Calculated properties

We ran r2SCAN on r2SCAN+rVV10 geometries on a C atom (in a molecule with no bond to the surface; bonded to 2 C; one of 2 alike) of intact adsorbed 3-hexyne on amorphous SiO$_2$ with 4.1 OH groups/nm² (θ = 0.69 nm⁻²) (remark: one small patch, and a learned potential made the glass; the surface is metastable, as it has a lower form) and found that its atoms-in-molecules (AIM) charge on C in the ground state is -0.15 e, its Bader charge of C with the core hole (hole charge included) is -1.30 e and its extra electrons in the adsorbate's Bader volumes with the core hole relative to the ground state (overestimate of charge transfer) is 0.09.